DFT results

initially bare Si(100), with buckled dimers (p(2×2)), after adding 8.5 F per nm², one impact of a neutral 25 eV Ar atom, incident along the normal, aimed at a point 0.1 Å from the highest Si atom, on a line that passes 0.78 Å from F 1.4 Å above the top and 0.10 Å from Si at the top, slab at 0 K, depths below the host's highest atom, negative above it by r²SCAN molecular dynamics (remark: one trajectory, not a mean) -> total kinetic energy of the slab atoms after 93.5 fs 12.49 eV, total kinetic energy of the slab atoms after 178.2 fs 4.82 eV, total kinetic energy of the slab atoms after 262.2 fs 7.27 eV, total kinetic energy of the slab atoms after 387.8 fs 7.89 eV, total kinetic energy of the slab atoms after 471.2 fs 7.55 eV, total kinetic energy of the slab atoms after 512.7 fs 6.67 eV